{"formula": "gaseous TaH3⁻", "case": "quartet, anion of: tantalum trihydride", "xc": "ωB97X-D3(BJ)", "harmonic wavenumber (mode 1 of 6 in ascending order) [cm-1]": 399, "harmonic wavenumber (mode 2 of 6 in ascending order) [cm-1]": 474, "harmonic wavenumber (mode 3 of 6 in ascending order) [cm-1]": 475, "harmonic wavenumber (mode 4 of 6 in ascending order) [cm-1]": 1514, "harmonic wavenumber (mode 5 of 6 in ascending order) [cm-1]": 1515, "harmonic wavenumber (mode 6 of 6 in ascending order) [cm-1]": 1595}
{"formula": "amorphous mixed oxide of indium, gallium and zinc in the atomic proportions 1:3:2", "case": "In atom (neighbours O at 2.09, 2.10, 2.12, 2.20 and 2.33 Å; nearest metal Zn at 2.90 Å; 4.74 Å from the defect) at an O vacancy (charge +1; the missing O was bonded to 2 Ga and 1 Zn; nearest metals Ga at 1.6 Å, Zn at 1.9 Å, Ga at 2.5 Å, Ga at 3.0 Å and In at 3.5 Å)", "xc": "HSE06 on r2SCAN geometries", "remark": "a learned potential made the glass; it may ionize in a larger cell; this form is never the stable one in HSE06", "net s spin on the atom (in its PAW sphere) [electrons]": 0.012, "net p spin on the atom (in its PAW sphere) [electrons]": 0.004, "net d spin on the atom (in its PAW sphere) [electrons]": 0.001}
{"formula": "ZrO2 in the tetragonal P42/nmc structure with Zn replacing 3.12% of the cations, charge-balanced by vacancies on 1.56% of the O sites", "case": "in-plane cell vectors of the polar phase's (111) plane scaled by -2% biaxial strain, own orientation of lowest energy, one special quasi-random Zr31ZnO63 cell", "xc": "r2SCAN meta-GGA", "remark": "the same calculation in r2SCAN+rVV10 missed its lab check", "mean static permittivity (at fixed strain)": 45.7, "static permittivity normal to the film (at fixed strain, with its fourfold axis at about 55° to the film's normal)": 59.1, "lowest principal static permittivity (at fixed strain)": 18.8, "middle principal static permittivity (at fixed strain)": 42.6, "highest principal static permittivity (at fixed strain)": 75.8}
{"formula": "Zn2SnO4", "sg": "P4122", "case": "Pb on Zn's site, on the 4c site with 4 O neighbours at a mean 1.99 Å, in the growth that favours it most, with chemical potentials relative to the elements of -1.48 eV for Pb and -2.18 eV for Zn", "xc": "r2SCAN with HSE06 band edges", "remark": "not checked against measurements", "formation energy with Fermi level at valence band top (charge +2) [eV]": -2.25, "formation energy with Fermi level at valence band top (charge +1) [eV]": -0.75, "formation energy with Fermi level at valence band top (charge 0) [eV]": 1.20, "formation energy with Fermi level in mid gap [eV]": 0.89}
{"formula": "GeH4 on AlN(0001) where each top Al atom carries either NH2 (three in four) or NH3 (one in four)", "case": "adsorbed as the whole molecule, 1.00 per square nanometre", "xc": "rev-vdW-DF2//r2SCAN+rVV10", "remark": "not checked against measurements; the slab has an unscreened polarization field", "adsorption energy (negative if bound) [eV]": -0.19}
{"formula": "the gas-phase dissociation AlHBr → AlH + Br", "xc": "B2GP-PLYP-D3(BJ)//ωB97X-D3(BJ)", "remark": "not checked against measurements", "bond dissociation energy at 0 K [eV]": 3.00}
{"formula": "zinc-blende GaAs", "sg": "F-43m", "case": "interstitial O, charge 0, C1 symmetry, local vibrational mode: the highest of 2, an asymmetric As-O-Ga stretch", "xc": "PBEsol at r2SCAN's lattice", "harmonic wavenumber (64-site cell, one k-point) [cm-1]": 789}
{"formula": "cleavage of the In–N bond by aqueous OH⁻ in the In(OH)2(H2O)-NH2 cluster model of InN", "case": "hydrolysis reaction, 3 additional explicit waters, etchant concentration 1 mol/L", "xc": "ωB97M-V/SMD//B3LYP-D4", "remark": "this method missed its lab check; includes the metal's uptake of water; the metal may hold too few waters", "electronic energy of the reactant complex relative to the separated reactants [kJ/mol]": -104.6, "electronic energy of the transition state relative to the separated reactants (In-N breaks) [kJ/mol]": -67.9, "electronic energy of the product complex relative to the separated reactants [kJ/mol]": -77.3}
{"formula": "bare Si(001)-(2×1) surface, biaxial strain +1.5%", "case": "reaction Ge (second layer) + Si (top layer) → Ge (top layer) + Si (second layer) (direct exchange between the top two layers; the two bonded atoms swap places directly, with no adatom or vacancy to help), 2.44 nm² surface cell", "xc": "transition-state theory on HSE06-D3(BJ)//r2SCAN+rVV10", "remark": "not checked against measurements; a bare dimer is flat rather than buckled in some state; a higher saddle may lie on the way; on this stretched face a flat dimer may be lower", "log10 of the rate constant of crossing the barrier in s⁻¹ (400 °C)": -0.8, "log10 of the rate constant of crossing the barrier in s⁻¹ (600 °C)": 2.5, "log10 of the rate constant of crossing the barrier in s⁻¹ (800 °C)": 4.6, "log10 of the rate constant of crossing the barrier in s⁻¹ (1000 °C)": 6.0}
{"formula": "unsupported (001) thin film of I41/amd anatase TiO2 with a thickness of 6 metal-atom layers", "case": "2×2 surface unit cell, area 57 Å², NH3 adsorbed on both sides, 1 on each", "xc": "one-shot HSE06 on r2SCAN+rVV10 orbitals and geometries", "remark": "not checked against measurements; sensitive to the arrangement of H; one-shot gaps come out too wide in this compound; the k-mesh can miss a band edge", "electron affinity (from the bulk band edge, mean of both faces) [eV]": 4.74}
{"formula": "Cr3Si-type Nb3Al", "case": "DFT-r2SCAN optimised crystal structure", "xc": "r2SCAN + Boltzmann transport with a constant mean free path", "remark": "this method missed its lab check; the lattice has imaginary phonons at 295 K in one or more functionals", "apparent carrier density from the size of the mean Hall coefficient at 295 K [×10²² cm⁻³]": 4.47, "Hall mobility at 295 K per nm of mean free path [cm²/(V s)]": 1.85}
{"formula": "diamond cubic Si", "case": "Al_{Si}-Ni_{i} complex, charge 0, spin 1/2, about Cs symmetry, nucleus: Al with 1 Ni at 2.36 Å and 4 Si at 2.39 to 2.56 Å, part of the defect, 2.36 Å from the atom with the most spin", "xc": "HSE06 hybrid DFT", "quadrupole coupling eQVzz/h of ²⁷Al [MHz]": 13.4, "field-gradient asymmetry η": 0.52, "net spin on the atom (in its Voronoi cell) [electrons]": 0.102, "net s spin on the atom (in its PAW sphere) [electrons]": 0.001, "net p spin on the atom (in its PAW sphere) [electrons]": 0.033}
{"formula": "zinc-blende InP", "sg": "F-43m", "case": "Fe on In's site, net spin 5 μB at charge 0 and 4 μB at charge -1", "xc": "HISS", "remark": "this level is far from its measurements; such values missed their lab check", "relaxation energy (charge 0, from the geometry of charge -1) [eV]": 0.15, "Huang Rhys factor (charge 0, from the geometry of charge -1)": 5.8, "effective phonon energy (charge 0, along the 0/-1 configuration coordinate) [meV]": 23, "relaxation energy (charge -1, from the geometry of charge 0) [eV]": 0.15, "Huang Rhys factor (charge -1, from the geometry of charge 0)": 5.8, "effective phonon energy (charge -1, along the 0/-1 configuration coordinate) [meV]": 23}
{"formula": "SiO2(101) surface (α-cristobalite) bearing 4.9 OH/nm² as single silanols", "case": "reaction O-H* + SiMe3Cl + MeNH2 → O-SiMe3* + MeNH2·HCl (first ligand exchange), 1.63 nm² surface cell", "xc": "r2SCAN+rVV10", "remark": "this method missed its lab check on barriers", "activation barrier (from the adsorbed state) [eV]": 0.77, "transition-state energy (relative to the separated reactants) [eV]": -0.67, "reverse barrier (from the adsorbed products) [eV]": 1.62, "overall barrier (largest rise from any state to a later one, desorption included) [eV]": 1.45}
{"formula": "commensurately strained Al0.25Ga0.75N on (0001) GaN", "case": "Ga atom (bonded to 4 N at 1.95 to 1.96 Å; 6.2 Å into the GaN from the interface at the Ga face (0001) of GaN) in a stack", "xc": "r2SCAN ΔSCF on HSE06 geometries", "remark": "atoms' shifts narrowly missed their lab check; one small model of the interface; the alloy is an ordered stand-in", "core-level Ga 2p binding-energy shift (relative to the mean line inside the GaN) [eV]": 0.00}
{"formula": "clean Ru(0001)", "case": "Hf(NO3)4 adsorbed on a full inhibitor layer of bis(dimethylamino)dimethylsilane (bound by SiMe2(NMe2)2 → SiC6H17N2* + ½ H2; 1.9 per nm²), 10 Pa gas pressure, 1.57 nm² cell", "xc": "transition-state theory on r2SCAN+rVV10", "remark": "not checked against measurements; the inhibitors move aside, over an unknown barrier; with estimated vibrations", "log10 of the equilibrium fractional coverage by the intact molecule, ignoring reactions (250 °C)": 0.0}
{"formula": "amorphous Al2O3 with 7.2 OH per nm²", "case": "reaction C6H6O3P* + H* → C6H6 + HO3P* at a full inhibitor layer of phenylphosphonic acid (bound by PhPO3H2 + OH* → PC6H6O3* + H2O; 3.6 per nm²), 1.11 nm² cell", "xc": "r2SCAN+rVV10", "remark": "this method missed its lab check on layers' densities and losses; a higher saddle may lie on the way; one patch of a glass that a learned potential made; the slab has a lower form", "activation barrier [eV]": 2.77}
{"formula": "[Co(NH3)5(H2O)]³⁺ + NH3 ⇌ [Co(NH3)6]³⁺ + H2O in water", "xc": "LC-ωPBE-D3(BJ)/SMD//B3LYP-D4 with no outer waters", "remark": "the same calculation in ωB97M-V/SMD missed its lab check; the method's mean absolute error on like measurements is 8.8 log units", "log10 of the binding constant at 25 °C": 9.4}
{"formula": "butane adsorbed on bare Cu(111)", "case": "adsorbed as the whole molecule, 1.14 per square nanometre", "xc": "r2SCAN+rVV10", "remark": "this method missed its lab check", "adsorption energy (negative if bound) [eV]": -0.52}
{"formula": "fluorinated β-Ga2O3(010) with 11.6 F/nm²", "case": "reaction Ga* + CH3CN(g) → Ga(CH3CN)* at a top Ga atom (originally bonded to 3 F and 2 O), 1.37 nm² surface cell", "xc": "HSE06-D3(BJ)//r2SCAN+rVV10", "remark": "not checked against measurements; the surface is metastable, as it has a lower form", "reaction energy of the ligand's uptake [eV]": -1.50}
{"formula": "gaseous WOI2", "case": "name: diiodooxotungsten", "xc": "B2GP-PLYP-D3(BJ)//ωB97X-D3(BJ)", "remark": "not checked against measurements", "vertical ionization energy [eV]": 8.03, "adiabatic ionization energy [eV]": 7.97, "adiabatic electron affinity [eV]": 2.06}
{"formula": "3C-SiC", "sg": "F-43m, no. 216", "case": "point defect Ag_{C}, +3 charge state, 1 × 10²⁰ defects per cm³, excluding phonon scattering by free carriers", "xc": "HSE06 (partly with r2SCAN force constants) + T-matrix and Boltzmann transport", "remark": "the same calculation in r2SCAN missed its lab check on dopants that give free carriers; the defect's scattering is probably a little low; from a small supercell, whose images affect the defect strongly", "reduction of the lattice thermal conductivity at 300 K [%]": 68, "added thermal resistivity at 300 K [m K/kW]": 3.9}
{"formula": "a free-standing (101) film of 6 cation layers cut from tetragonal (P42/nmc) HfO2", "case": "indexed on a 3.6 × 3.6 × 5.2 Å cell, bare, doped with 1 La for Hf and 1 interstitial H per 45 Å² cell, dopants in the outermost cation layer", "xc": "one-shot HSE06 on r2SCAN+rVV10 orbitals and geometries", "remark": "not checked against measurements; the doped film is only metastable; the k-mesh can miss a band edge", "ionisation energy (face near the dopants) [eV]": 6.61, "ionisation energy (far face) [eV]": 7.91, "electron affinity (face near the dopants) [eV]": 0.85, "electron affinity (far face) [eV]": 2.14, "calculated band gap (counting any surface states) [eV]": 5.77}
{"formula": "isolated system of one neutral helium atom and one neutral zirconium atom", "case": "lowest-energy electronic solution found, vs. two non-interacting atoms", "xc": "scalar-relativistic LDA", "remark": "not checked against measurements", "interaction energy (2.2 Å apart) [eV]": -0.053, "interaction energy (2.4 Å apart) [eV]": -0.020}
{"formula": "2H-MoS2", "sg": "P63/mmc, no. 194", "case": "point defect Mn_{Mo}", "xc": "HSE06 hybrid DFT", "remark": "less sure for a partly filled d or f shell; a charge may not be stable; this method missed its lab check", "transition level above valence band (-1/-2) [eV]": 1.36, "transition level below conduction band (-1/-2) [eV]": 0.09}
{"formula": "first transition state in the aqueous cleavage of the Si-N bond of Si(NH2)3-NH2 (a cluster model of silicon nitride) by two HF", "case": "3 further explicit waters, etchant at 1 mol/L, its parts already together, associative path; at this point: Si-F forms", "xc": "B3LYP-D4/C-PCM", "Si-N distance (bond to the leaving group) [Å]": 1.859, "magnitude of the imaginary frequency [cm-1]": 151, "Si-F distance (forming bond) [Å]": 2.219, "angle between the forming bond and the bond to the leaving group [degrees]": 78}
{"formula": "hcp Ti", "case": "Si–vacancy pair moving on the Ti sublattice, path: the lowest for long-range travel within one plane", "xc": "GGA-PBEsol", "remark": "a rival form or path lies close; this method missed its lab check", "migration volume (positive if pressure raises the barrier) [Å³]": 3.1, "slope of the migration barrier with tensile biaxial strain in the (001) plane [meV/%]": -81, "slope of the migration barrier with tensile strain under uniaxial stress along [100] (minimum over orientations) [meV/%]": -61, "slope of the migration barrier with tensile strain under uniaxial stress along [100] (maximum over orientations) [meV/%]": 54}
{"formula": "homogeneous gas reaction BBr3 + SiCl2 → BBr2SiBrCl2 (bond insertion)", "xc": "PW6B95-D3(BJ)//ωB97X-D3(BJ)", "remark": "the same calculation in ωB97M-V missed its lab check on activation energies", "activation enthalpy at 298 K (from separated reactants, singlet path) [kJ/mol]": -7.9}
{"formula": "reaction Al(MeCp)I* → Al(MeCp)* + I* on Al/Sc-terminated Al3Sc(111)", "xc": "rev-vdW-DF2", "remark": "this method puts whole depositions too far uphill; an adsorbate has partly split", "reaction energy (each species adsorbed separately) [eV]": -0.20}
{"formula": "HCN* → CN* + H* on Ni(111)", "xc": "optB88-vdW//rev-vdW-DF2", "remark": "not checked against measurements", "reaction energy (each species adsorbed separately) [eV]": 0.07}
{"formula": "the reaction CCHCHCHCC* + O* → CCCHCHCC* + OH* on Mo(111)", "xc": "r2SCAN+rVV10//rev-vdW-DF2", "remark": "the same calculation in rev-vdW-DF2 missed its lab check", "activation barrier from the separately adsorbed reactants [eV]": 1.41}
{"formula": "a free-standing (111) film of 5 cation layers cut from polar orthorhombic (Pca21) HfO2", "case": "polar axis c, bare", "xc": "r2SCAN+rVV10", "remark": "not checked against measurements", "mean bond length of O bound to 2 cations (at the polarization's positive face) [Å]": 2.04, "mean Bader charge of O bound to 2 cations (at the polarization's positive face) [e]": -1.31, "mean bond length of O bound to 3 cations (at the polarization's positive face) [Å]": 2.14, "mean Bader charge of O bound to 3 cations (at the polarization's positive face) [e]": -1.34, "mean bond length of O bound to 4 cations (at the polarization's positive face) [Å]": 2.17, "mean Bader charge of O bound to 4 cations (at the polarization's positive face) [e]": -1.34}